Computed values

ωB97X-D3(BJ) run on gaseous GeMe3(OSiH3)⁺, doublet, cation of: trimethyl(siloxy)germane finished: net atomic charge of germanium in the Hirshfeld scheme = 0.61 e, lowest net Hirshfeld charge of an individual CH₃ ligand = 0.08 e, most positive methyl ligand charge (Hirshfeld) = 0.30 e, Hirshfeld charge on the siloxo ligand = -0.07 e, Hirshfeld spin population ρ_spin(Ge) = 0.14, minimum Hirshfeld spin population on a single methyl ligand = 0.05
ωB97X-D3(BJ) run on gaseous GeH3F⁺, doublet, rearranged, cation of: fluorogermane finished: net atomic charge of germanium in the Hirshfeld scheme = 0.64 e, least positive Hirshfeld partial charge among the hydrogen atoms = 0.03 e, most positive hydrogen Hirshfeld atomic charge = 0.32 e, net atomic charge of fluorine in the Hirshfeld scheme = -0.02 e, Hirshfeld spin population ρ_spin(Ge) = 0.78, minimum H atomic spin population (Hirshfeld) = 0.00
ωB97X-D3(BJ) run on gaseous Ge(OMe)2⁺, doublet, rearranged, cation of: dimethoxogermanium finished: net atomic charge of germanium in the Hirshfeld scheme = 0.70 e, Hirshfeld spin population ρ_spin(Ge) = 0.03
ωB97X-D3(BJ) run on gaseous GeI⁻, triplet, anion of: iodogermylidyne radical finished: net atomic charge of germanium in the Hirshfeld scheme = -0.54 e, net atomic charge of iodine in the Hirshfeld scheme = -0.46 e, Hirshfeld spin population ρ_spin(Ge) = 1.83, Hirshfeld spin population ρ_spin(I) = 0.17